First-principles data

- adsorbed SiH2SiH2 on Ni/Si-terminated NiSi(111): rev-vdW-DF2 q_Bader(ads) 0.19 e, ΔΦ_ads at an area of 1.16 nm² per adsorbate -0.18 eV, highest-frequency harmonic mode of the adsorbate 2145 1/cm
- amorphous ternary oxide containing indium and gallium in a mole ratio of 3 to 1, In atom (with a share of the trapped electrons; neighbours O at 2.08, 2.12, 2.27 and 2.29 Å; nearest metal In at 3.04 Å; 1.71 Å from the defect) at an O vacancy (charge 0; the missing O was bonded to 3 In; nearest metals In at 1.7 Å, In at 2.0 Å, In at 2.1 Å, In at 3.7 Å and In at 3.7 Å): r2SCAN ΔSCF (remark: not checked against measurements; a learned potential made the glass; the structure isn't a minimum in HSE06; it may ionize in a larger cell) In 3d core-level binding energy shift relative to the In average in the defect-free film -0.47 eV
- the reaction CH3N(C)CH2CNCH* → CH3N(C)CH2CNC* + H* on Ni(111): harmonic transition-state theory on RPBE//rev-vdW-DF2 base-10 logarithm of the forward reaction rate constant in s⁻¹ at 200 °C 8.0, base-10 logarithm of the forward reaction rate constant in s⁻¹ at 300 °C 8.9, base-10 logarithm of the forward reaction rate constant in s⁻¹ at 400 °C 9.5, log10 of the reverse rate coefficient in s⁻¹ per surface site at 300 °C, for unit coverages of the reacting species 7.1
- α-MoSi2 in I4/mmm, tetragonal, Cr_{Mo} defect: r2SCAN meta-GGA (remark: not checked against measurements) trace of the relaxation volume tensor -4.5 Å3, strain derivative of the formation energy under tensile biaxial strain in the (001) plane 95 meV/%, strain coefficient of the formation energy for uniaxial stress along [100], tension positive 36 meV/%
- wurtzite-type Al0.67Sc0.33N(0001) capacitor with Ti-terminated TiN(111) electrodes at zero bias, 8 cation planes thick, ordered alloy with zigzag chains of the rarer cation, rock-salt TiN strained to fit the film, abrupt single-domain model, with 2/3 N added for each outermost cation at its top interface, at the top electrode: TASK on r2SCAN+rVV10 geometries (remark: the same calculation in r2SCAN+rVV10 missed its lab check; the electrode is strained by up to 5.6%; an electrode reconstructed; includes any change in the interface's bonding) switching-induced shift of the electron injection barrier (P away from minus toward the electrode) 0.10 eV
- F-covered bixbyite In2O3(111) with 3.4 F atoms per nm², reaction In(NH3)* + NH3(g) → In(NH3)2* at a top In atom (originally bonded to 3 O and 3 F), 1.78 nm² surface cell: r2SCAN+rVV10 (remark: not checked against measurements; a state may be metastable) reaction energy of the ligand's uptake 1.21 eV
- the third intermediate in the aqueous cleavage of the Si-Si bond of SiH2(SiH3)-SiH3 (a cluster model of silicon) by water (helped by ethylenediamine), 3 further explicit waters, etchant at 1 mol/L, associative path; at this point: with the bond broken and a new group on the center: B3LYP-D4/C-PCM Si–Si distance to the leaving group 6.218 Å, Si-O bond length (entering group) 1.620 Å, angle θ between the newly formed bond and the bond to the leaving group (LG) 14 degrees
- hexafluoroacetylacetone (enol) adsorbed on Si(100)-(2×1), with one H on each dimer atom, molecularly adsorbed at 0.85 per nm²: RPBE-D3//r2SCAN+rVV10 (remark: not checked against measurements; at best metastable, as a reacted form is lower in r2SCAN+rVV10) adsorption energy (negative if bound) -0.26 eV
- (10-10)-plane 180° domain wall of wz-MgSe, zigzag inversion domain boundary IDB*: HSE06 on r2SCAN+rVV10 geometries (remark: not checked against measurements) domain wall formation energy per unit area 69.3 mJ/m², domain-wall migration barrier per unit area 172.9 mJ/m²
- YPt2In in P63/mmc, r2SCAN structure: r2SCAN + Boltzmann transport with a constant mean free path (remark: this method missed its lab check; the mean Hall coefficient's sign depends on the scattering that is assumed) weak-field ordinary Hall coefficient at 295 K with the magnetic field along the a axis -2.04 ×10⁻¹⁰ m³/C, ordinary Hall resistivity per unit field ρH/B at 295 K for weak B along c (negative for electron-like conduction) -0.652 ×10⁻¹⁰ m³/C, orientationally averaged weak-field ordinary Hall coefficient at 295 K -1.58 ×10⁻¹⁰ m³/C
- clean copper (111) surface, reaction HfCp(NMe2)3 → C11H22HfN3* + H* (by C-H scission; HfCp(NMe2)3 = (cyclopentadienyl)tris(dimethylamido)hafnium) at a full inhibitor layer of benzotriazole (bound by benzotriazole → C6H4N3* + ½ H2; 4.7 per nm²), less one molecule per cell,, 1.48 nm² supercell: optB88-vdW//r2SCAN+rVV10 (remark: not checked against measurements; the inhibitors move aside, over an unknown barrier) apparent activation energy relative to the separated reactants 1.32 eV, energy barrier with respect to the adsorbed state 2.37 eV, change in transition-state energy due to the inhibitor (inhibited − uninhibited, most favorable site on each) 1.85 eV
- Cl adatom on Mo(110) precovered with 5.3 C atoms per nm², surface cell area 1.12 nm²: rev-vdW-DF2 (remark: the surface itself rearranges; the layer has a lower arrangement that the search missed) q_Bader(ads) -0.57 e, work-function difference between the surface with and without the adsorbate -0.14 eV, highest-frequency harmonic mode of the adsorbate 260 1/cm
- alpha-MoB, DFT-r2SCAN optimised crystal structure: r2SCAN meta-GGA ballistic conductance per unit area across the (001) plane 0.586 ×10¹⁵ S/m², ballistic conductance per unit area across the (100) plane 0.782 ×10¹⁵ S/m², ballistic conductance per unit area across the (110) plane 0.762 ×10¹⁵ S/m², ballistic conductance per unit area across the (101) plane 0.778 ×10¹⁵ S/m², ballistic conductance per unit area across the (111) plane 0.759 ×10¹⁵ S/m²
- a-SiO2 with an OH site density of 4.1 sites/nm², reaction [C2H3O2]* + HfCp(NMe2)3 → NMe2* + [C2H3O2]Hf(C5H5)(NMe2)2 (HfCp(NMe2)3 = (cyclopentadienyl)tris(dimethylamido)hafnium) at a full inhibitor layer of acetic acid (bound by AcOH + OH* → C2H3O2* + H2O; 3.4 per nm²), less one molecule per cell,, supercell area 1.45 nm², p_gas = 10 Pa: transition-state theory on optB88-vdW//r2SCAN+rVV10 (remark: not checked against measurements; an unconfirmed saddle; one patch of a glass that a learned potential made; the separated products may be too high; the slab has a lower form; with estimated vibrations) log10 of the net rate per site in s⁻¹ at 150 °C, ignoring competing reactions -6.7, log10 of the net rate per site in s⁻¹ at 250 °C, ignoring competing reactions -6.4, log10 of the net rate per site in s⁻¹ at 350 °C, ignoring competing reactions -6.2
- amorphous ternary oxide containing gallium and zinc in a mole ratio of 1 to 2, O atom (neighbours Ga at 1.82 Å (which has 4 O), Zn at 2.00 Å (4 O), Zn at 2.09 Å (5 O), Ga at 2.14 Å (5 O); 3.15 Å from the defect) at an O vacancy holding two H (charge 0; as two H on metals; the missing O was bonded to 2 Ga and 1 Zn; nearest metals Ga at 1.8 Å, Zn at 2.0 Å, Zn at 2.5 Å, Zn at 2.6 Å and Zn at 3.5 Å): HSE06 on r2SCAN geometries (remark: such values missed their lab check; a learned potential made the glass; includes a lasting rearrangement of the glass) ¹⁷O quadrupolar coupling constant C_Q -3.13 MHz, EFG asymmetry parameter η 0.22
- the reaction Hf(NH2)Cl* → Hf(NH)Cl* + H* on Hf/N-terminated HfN(100): harmonic transition-state theory on r2SCAN+rVV10//rev-vdW-DF2 (remark: the same calculation in rev-vdW-DF2 missed its lab check on barriers; the program warned about an electronic state; the barrier may be too low, as DFT didn't follow the whole path) base-10 logarithm of the forward reaction rate constant in s⁻¹ at 200 °C 5.6, base-10 logarithm of the forward reaction rate constant in s⁻¹ at 300 °C 6.9, base-10 logarithm of the forward reaction rate constant in s⁻¹ at 400 °C 7.8, log10 of the reverse rate coefficient in s⁻¹ per surface site at 300 °C, for unit coverages of the reacting species 0.6